| Compound | Space group | System | lab value | Functional | Remark | Result |
|---|---|---|---|---|---|---|
| Pd5CdSb | P4/mmm | - | - | DFT (r2SCAN) | - | mass density 10.50 g/cm^3; mean nearest-neighbour distance 2.694 Å; lattice parameter a 4.065 Å; length of lattice vector c 7.333 Å; mean distance d<sub>avg</sub> of the 12 nearest atoms from the Cd site 2.856 Å |
| orthorhombic Ni<sub>7</sub>PtB<sub>4</sub> | Cmm2 | - | - | DFT (r2SCAN) | - | mass density 9.940 g/cm^3; mean nearest-neighbour distance 2.124 Å; lattice parameter a 4.294 Å; cell length b 7.065 Å; length of lattice vector c 7.149 Å; mean distance d<sub>avg</sub> of the 15 nearest atoms from the Pt site 2.535 Å |
| trigonal PbWS<sub>2</sub>Se<sub>2</sub> | P3m1 | - | - | r²SCAN+rVV10 | - | mass density 7.465 g/cm^3; mean nearest-neighbour distance 2.608 Å; lattice parameter a 3.593 Å; length of lattice vector c 12.20 Å; mean distance d<sub>avg</sub> of the 6 nearest atoms from the Pb site 2.634 Å |
| monoclinic magnesium metaphosphate | C2/m | - | MgP2O6 (amorphous): density = 2.43 g/cm³ (melt-quenched glass) | DFT (r2SCAN) | - | mass density 2.965 g/cm^3; mean nearest-neighbour distance 1.573 Å; lattice parameter a 9.926 Å; cell length b 3.542 Å; length of lattice vector c 5.895 Å; angle β between the conventional lattice vectors a and c 100.0 ° |
| orthorhombic AuAg<sub>3</sub>Ti<sub>3</sub> | Cmmm | - | - | DFT-PBEsol | - | mass density 9.609 g/cm^3; mean nearest-neighbour distance 2.748 Å; lattice parameter a 4.686 Å; cell length b 20.90 Å; length of lattice vector c 4.687 Å |
| trigonal Bi<sub>2</sub>PbO<sub>6</sub> | P-31m | - | - | hybrid DFT (HSE06) | - | mass density 8.287 g/cm^3; mean nearest-neighbour distance 2.157 Å; lattice parameter a 5.580 Å; length of lattice vector c 5.358 Å; mean distance d<sub>avg</sub> of the 6 nearest atoms from the Bi site 2.104 Å |
| orthorhombic AgTbLa<sub>2</sub> | Imm2 | - | - | DFT-PBEsol | not the ground state | mass density 7.892 g/cm^3; mean nearest-neighbour distance 3.146 Å; lattice parameter a 3.678 Å; cell length b 5.572 Å; length of lattice vector c 11.18 Å; shortest interatomic distance involving Ag 3.024 Å |
| orthorhombic Pb<sub>2</sub>Ba<sub>3</sub>Ge<sub>2</sub> | Immm | - | - | DFT (r2SCAN) | - | mass density 6.366 g/cm^3; mean nearest-neighbour distance 3.157 Å; lattice parameter a 4.526 Å; cell length b 5.178 Å; length of lattice vector c 21.63 Å; mean distance d<sub>avg</sub> of the 3 nearest atoms from the Pb site 2.959 Å |
| tetragonal Cd<sub>2</sub>Zn<sub>4</sub>NiTi | P4/mmm | - | - | DFT-PBEsol | - | mass density 8.151 g/cm^3; mean nearest-neighbour distance 2.664 Å; lattice parameter a 5.878 Å; length of lattice vector c 3.496 Å; mean distance d<sub>avg</sub> of the 12 nearest atoms from the Ti site 2.863 Å |
| trigonal Pd<sub>9</sub>FeMn<sub>2</sub> | P-3m1 | - | - | DFT (r2SCAN) | - | mass density 10.60 g/cm^3; mean nearest-neighbour distance 2.733 Å; lattice parameter a 5.495 Å; length of lattice vector c 6.732 Å; mean distance d<sub>avg</sub> of the 12 nearest atoms from the Pd site 2.748 Å |
| VW2S6 | Cm | - | - | r²SCAN+D3(BJ) | - | mass density 6.438 g/cm^3; mean nearest-neighbour distance 2.370 Å; lattice parameter a 12.16 Å; cell length b 3.172 Å; length of lattice vector c 9.481 Å; angle β between the conventional lattice vectors a and c 120.5 ° |
| orthorhombic Co<sub>6</sub>RhRu | Pmm2 | - | - | DFT-PBEsol | - | mass density 10.29 g/cm^3; mean nearest-neighbour distance 2.447 Å; lattice parameter a 2.550 Å; cell length b 7.990 Å; length of lattice vector c 4.415 Å; mean distance d<sub>avg</sub> of the 12 nearest atoms from the Rh site 2.548 Å |
| antifluorite lithium selenide | - | - | density = 2.91 g/cm³, a = 6.001 Å (anti-fluorite, 298 K) | DFT-PBEsol | - | mass density 2.936 g/cm^3; mean nearest-neighbour distance 2.574 Å; lattice parameter a 5.945 Å; mean distance d<sub>avg</sub> of the 8 nearest atoms from the Se site 2.574 Å |
| Ge3SnC6 | R3m | - | - | r²SCAN+rVV10 | - | mass density 5.834 g/cm^3; mean nearest-neighbour distance 1.802 Å; lattice parameter a 2.916 Å; length of lattice vector c 47.37 Å; mean radius of the first coordination shell around the tin site 2.319 Å |
| CoPtAs | F-43m | - | - | DFT (r2SCAN) | - | mass density 11.93 g/cm^3; mean nearest-neighbour distance 2.459 Å; lattice parameter a 5.679 Å; mean distance d<sub>avg</sub> of the 4 nearest atoms from the Pt site 2.459 Å |
| tetragonal Cd<sub>2</sub>Pd<sub>5</sub>Mg | I4/mmm | - | - | DFT (r2SCAN) | - | mass density 10.09 g/cm^3; mean nearest-neighbour distance 2.753 Å; lattice parameter a 4.274 Å; length of lattice vector c 14.07 Å; mean distance d<sub>avg</sub> of the 12 nearest atoms from the Cd site 2.871 Å |
| hexagonal AlGaRh<sub>2</sub>V<sub>2</sub> | P-6m2 | - | - | DFT (r2SCAN) | - | mass density 8.225 g/cm^3; mean nearest-neighbour distance 2.457 Å; lattice parameter a 4.347 Å; length of lattice vector c 4.989 Å; mean distance d<sub>avg</sub> of the 14 nearest atoms from the V site 2.759 Å |
| GeTe2 | P41212 | - | - | hybrid DFT (HSE06) | - | mass density 5.156 g/cm^3; mean nearest-neighbour distance 2.579 Å; lattice parameter a 6.674 Å; length of lattice vector c 9.483 Å; mean distance d<sub>avg</sub> of the 2 nearest atoms from the Te site 2.602 Å |
| monoclinic AlIn<sub>3</sub>P<sub>2</sub>Sb<sub>2</sub> | C2 | - | - | DFT (r2SCAN) | - | mass density 4.891 g/cm^3; mean nearest-neighbour distance 2.569 Å; lattice parameter a 12.23 Å; cell length b 12.24 Å; length of lattice vector c 8.664 Å; angle β between the conventional lattice vectors a and c 134.9 ° |
| tetragonal HgCoRhTa | I-4m2 | - | - | DFT (r2SCAN) | - | mass density 14.93 g/cm^3; mean nearest-neighbour distance 2.724 Å; lattice parameter a 4.111 Å; length of lattice vector c 7.152 Å; mean distance d<sub>avg</sub> of the 12 nearest atoms from the Hg site 2.785 Å |
| MoFe4Au | F-43m | +2% biaxial strain in the (001) plane | - | DFT-PBEsol | doubtful | mass density 11.43 g/cm^3; mean nearest-neighbour distance 2.472 Å; min. Au–1NN distance 2.733 Å; maximum first-shell Au–neighbour separation r<sub>max</sub> 2.900 Å; ε<sub>zz</sub> (z normal to the (001) plane) -1.786 % |
| CoN2 | Pnnm | - | - | DFT (r2SCAN) | - | mass density 6.296 g/cm^3; mean nearest-neighbour distance 1.518 Å; lattice parameter a 3.751 Å; cell length b 4.582 Å; length of lattice vector c 2.669 Å; mean distance d<sub>avg</sub> of the 6 nearest atoms from the Co site 1.953 Å |
| orthorhombic AlScAgLiSe<sub>4</sub> | Aem2 | - | - | hybrid DFT (HSE06) | - | mass density 4.071 g/cm^3; mean nearest-neighbour distance 2.441 Å; lattice parameter a 8.452 Å; cell length b 8.171 Å; length of lattice vector c 11.87 Å |
| triclinic Cu<sub>2</sub>C<sub>3</sub>S<sub>3</sub> | P-1 | under 9 GPa | - | DFT (r2SCAN) | - | mass density 4.353 g/cm^3; mean nearest-neighbour distance 1.732 Å; min. S–1NN distance 1.724 Å; maximum first-shell S–neighbour separation r<sub>max</sub> 1.734 Å; change in cell volume -15.95 % |